Simulation summary

Formula, Case, Functional, Remark, "Fermi level, counted upwards from the conduction band minimum, at which the ion takes two electrons and parts into a neutral O vacancy and a distant ion (charge +1) [eV]"
chlorine substituting for oxygen in amorphous indium gallium oxide with In:Ga = 1:1, "first shell of the O site before the defect is introduced: Ga at 1.83 Å, In at 2.11 and 2.16 Å", HSE06 (relaxed in HSE06), a learned potential made the glass; not checked against measurements; one site in one model, 0.78
F on O's site in amorphous In-Ga-Zn oxide (In:Ga:Zn = 1:2:1), "at an O site originally bonded to Zn at 1.93 Å, Zn at 1.94 Å, Zn at 2.01 Å, Ga at 2.02 Å", DFT (r2SCAN), a learned potential made the glass; not checked against measurements; one site in one model, 0.88
F_O in amorphous In-Ga-Zn-O (In:Ga:Zn = 10:1:1), "O site, d(O–In) = 2.15, 2.15, 2.21, 2.21 Å in the pristine structure", HSE06 (relaxed in HSE06), a learned potential made the glass; not checked against measurements; one site in one model, 0.75
F_O in amorphous In-Ga-Zn-O (In:Ga:Zn = 3:1:1), averaged across sites, HSE06 (relaxed in HSE06), "a learned potential made the glass; not checked against measurements; the sites that gave a value needn't be typical; some of the neutral vacancies are shallow in r2SCAN, and may ionise in a larger cell", 0.79
substitutional fluorine impurity (F_O) in amorphous InGaZnO4 prepared by melt quenching at 3 K/ps, "at an O site with original Ga–O bond lengths of 1.89, 1.89 and 1.92 Å", hybrid DFT (HSE06), a learned potential made the glass; not checked against measurements; one site in one model; includes a lasting rearrangement of the glass, 0.95
fluorine substituting for oxygen in amorphous gallium zinc oxide with Ga:Zn = 5:1, "at an O site with original Ga–O bond lengths of 1.85, 1.85 and 1.89 Å", hybrid DFT (HSE06), a learned potential made the glass; not checked against measurements; one site in one model; it settled at another place or with other bonds, -0.19
fluorine substituting for oxygen in amorphous indium zinc oxide with In:Zn = 1:3, "O site, d(O–Zn) = 1.92, 1.96, 1.99, 2.02 Å in the pristine structure", DD-PBE0, a learned potential made the glass; not checked against measurements; one site in one model; includes a lasting rearrangement of the glass, 0.61
substitutional F at the O site in amorphous In2O3, "O site, d(O–In) = 2.15, 2.17, 2.20, 2.33 Å in the pristine structure", DFT (r2SCAN), a learned potential made the glass; not checked against measurements; one site in one model, 1.16